Simulation summary

| crystal | space group | theory | shear modulus μ [GPa] | Young's modulus of elasticity [GPa] | Poisson's ratio | density [g/cm^3] | modulus of hydrostatic compression [GPa] | elastic anisotropy index Aᵁ |
|---|---|---|---|---|---|---|---|---|
| BaRhInSn | #160 | r2SCAN | 24.0 | 63.1 | 0.31 | 6.92 | 53.1 | 0.28 |
| ZrCo₆Si₆ | #191 | r2SCAN | 144 | 355 | 0.23 | 6.65 | 217 | 0.12 |